Calculated properties

DFT (LDA) run on InMgPt2 (P4/mmm) (remark: doubtful) finished: mean carrier speed at the Fermi energy = 9.640 10⁵ m/s
hybrid DFT (HSE06) run on Hf2NTa (Cmmm) (remark: doubtful) finished: mean carrier speed at the Fermi energy = 5.345 10⁵ m/s
r2SCAN+SOC run on Ag2AlSn (P4/mmm) (remark: doubtful) finished: mean carrier speed at the Fermi energy = 11.41 10⁵ m/s
r2SCAN+SOC run on Cu2Mo (P4/mmm) (remark: doubtful) finished: mean carrier speed at the Fermi energy = 4.894 10⁵ m/s
OFR2 run on titanium monosilicide (P4/mmm), at the lattice parameters of TiAl (remark: doubtful) finished: mean carrier speed at the Fermi energy = 4.245 10⁵ m/s
LAK run on Pd2AuIn (P4/mmm) (remark: doubtful) finished: mean carrier speed at the Fermi energy = 5.594 10⁵ m/s
r2SCAN+SOC run on GaLa2Y (P4/mmm) finished: mean carrier speed at the Fermi energy = 3.186 10⁵ m/s
hybrid DFT (HSE06) run on HgYAuGa (F-43m) (remark: doubtful) finished: mean carrier speed at the Fermi energy = 9.730 10⁵ m/s
vdW-DF2 run on Ga2PtRu (P4/mmm) (remark: doubtful) finished: mean carrier speed at the Fermi energy = 5.099 10⁵ m/s
r2SCAN+SOC run on BaPdSrZn (R3m) (remark: doubtful) finished: mean carrier speed at the Fermi energy = 3.353 10⁵ m/s
OFR2 run on PdPtSr2 (Fm-3m) (remark: doubtful) finished: mean carrier speed at the Fermi energy = 4.511 10⁵ m/s
DFT (LDA) run on LaYNiCu (Amm2) (remark: doubtful) finished: mean carrier speed at the Fermi energy = 2.962 10⁵ m/s
hybrid DFT (HSE06) run on GeHf (Cmcm) (remark: doubtful) finished: mean carrier speed at the Fermi energy = 4.934 10⁵ m/s
optB88-vdW run on AlPt (Pm-3m), on the lattice of ScPt (remark: doubtful) finished: mean carrier speed at the Fermi energy = 8.769 10⁵ m/s
mBEEF run on ordered In0.5Ga0.5Sb (P2/m), at the lattice parameters of InAuSb2 (remark: doubtful) finished: mean carrier speed at the Fermi energy = 8.742 10⁵ m/s
DFT (r2SCAN) run on alpha-cobalt metal (P63/mmc) (remark: doubtful) finished: mean carrier speed at the Fermi energy = 3.613 10⁵ m/s